First-principles data

* Y3PdAl3Si2 (P-62m): PET-OMat-S (machine-learned potential) arithmetic mean of the Voigt and Reuss shear moduli 62.18 GPa, Young's modulus E in the Hill approximation 152.6 GPa, C11 157.4 GPa, C12 56.36 GPa, C13 58.09 GPa, C33 178.8 GPa
* zinc-blende AlAs (F-43m), Ni substituting for Al, 1 in 16: r²SCAN cell parameter a 5.664 Å, average distance from the dopant site to its 4 nearest neighbors 2.374 Å, atomic volume change ΔΩ/Ω_0 -0.746 %
* ordered W0.5Mo0.5Ge0.5Si1.5 (P4/mmm), niobium substituting for tungsten (next to 2 Ge and 8 Si), 1 in 8: r²SCAN ΔE_sub -0.6 eV
* Y2Ni2O7 (Fd-3m): r²SCAN+rVV10 calculated largest E_g near the Fermi energy 0.823 eV, calculated highest occupied to lowest unoccupied eigenvalue gap 0.823 eV
* Mg3Rh2NiIn3 (P-62m): GAM (remark: doubtful: the k-mesh, or the interpolation on it, may be too coarse) mean density of states in a window of roughly ±0.2 eV centred on E_F 0.420 states/eV per atom
* YRuSn2, film with its surfaces parallel to the (001) planes, about 11 Å thick (on the ordered crystal's own axes), with In for the outermost Sn: GGA-PBEsol mean density of states in a window of roughly ±0.2 eV centred on E_F 0.636 states/eV per atom
* Sr2SiO4 (Fddd): GGA-PBEsol (remark: doubtful) direction-averaged hole mass m_h (harmonic mean) 2.161 m0
* FeAl2 (Fd-3m), neutral aluminum antisite on the iron site, 24-atom cell: PBEsol+SOC mean density of states in a window of roughly ±0.4 eV centred on E_F 0.648 states/eV per atom
* GaAlTe3 (Cc): HLE17 conduction-band effective mass 0.29 m0
* RbLi2YCl6 (R-3): GGA-PBEsol (remark: doubtful) direction-averaged hole mass m_h (harmonic mean) 1.446 m0
* ScZrGa4 (F-43m), tungsten substituting for zirconium, 1 in 4: r²SCAN+D3(BJ) ΔE_sub 2.7 eV
* Sc8C3NS3 (R-3m), yttrium substituting for scandium (6-fold site), 1 in 16: r²SCAN+SOC (remark: doubtful: it includes the strain energy of another functional's geometry) ΔE_sub 0.6 eV
* YHOSe(010) (P2_1/m), 17.8 Å film: DFT-LDA (remark: doubtful: it includes the strain energy of another functional's geometry) surface energy 0.8 J m-2
* Ra2Sn (Fm-3m): GGA-PBEsol Poisson's ratio (Voigt–Reuss–Hill average) 0.275, longitudinal wave speed c_L in a polycrystal 2.231 km s⁻¹, polycrystalline shear wave velocity 1.243 km s⁻¹, Debye temperature Θ_D from the average sound velocity 111.3 K
* Ba5CaAs6 (Amm2): PET-OMat-S (machine-learned potential) formation energy from the elements -1.0 eV per atom
* Zn5S2SeTe2 (Cm), (010) surface, 8.1 Å film: Stillinger-Weber (force field) surface energy 0.9 J m-2